compound  case  method  remark  result
one additional H atom incorporated in an amorphous Ti35Al15N50 matrix  in one cell, at the most stable site, with nearby atoms Al 1.72, Al 1.87, Ti 2.24 Å away, without zero-point energy  RPBE on rescaled r²SCAN geometries  not checked against measurements; a learned potential made the glass  E_sol (most stable site, per atom, vs. H2 gas) -0.41 eV
pair of neutral Se and Hf atoms in vacuum  lowest-energy state found, with respect to the isolated atoms  scalar-relativistic ωB97M-V  not checked against measurements  interaction energy at a separation of 0.35 Å 8428.6 eV; interaction energy at a separation of 0.4 Å 5716.4 eV; interaction energy at a separation of 0.45 Å 4017.1 eV; interaction energy at a separation of 0.5 Å 2891.4 eV; interaction energy at a separation of 0.6 Å 1527.5 eV; interaction energy at a separation of 0.7 Å 841.9 eV